## 3C-SiC:Al (F-43m, 1.56% of Si sites, [Al] = 7.6×10²⁰ cm⁻³), regularly spaced neutral dopants, constrained to the pristine r2SCAN cell, no SO coupling
LAK on r2SCAN geometries results
remark: not checked against measurements
theoretical band gap of the undoped host: 2.134 eV

## hydroxylated α-cristobalite SiO2(101) (single silanols, 4.9 OH/nm²), Si atom (in a molecule with no bond to the surface; bonded to N and 3 C; one of 2 alike) of intact adsorbed SiMe3(NHSiMe3), surface coverage 0.61 nm⁻²
HSE06 ΔSCF on r2SCAN+rVV10 geometries results
remark: its lab check passed, but had no case like this
core-level Si 2p3/2 binding energy (from the vacuum level of the adsorbate-free surface, calibrated to one measured line): 105.99 eV
core-level Si 2p3/2 binding-energy shift (relative to the substrate's own line): -2.70 eV

## Y substituting for Al at the (10-14) twin boundary in corundum Al2O3, q = 0, areal solute density of 1 per 0.67 nm²
r2SCAN results
remark: not checked against measurements
segregation energy from a substitutional site in bulk Al2O3 (negative if bound) (most stable site): -2.16 eV

## polar Pca2₁ phase of ZrO2 with 12.5 cat.% Ti, zero stress, one Zr28Ti4O64 SQS supercell, coherent switching path through the t-phase
HSE06 on r2SCAN+rVV10 geometries results
theoretical band gap (at the transition state): 4.7 eV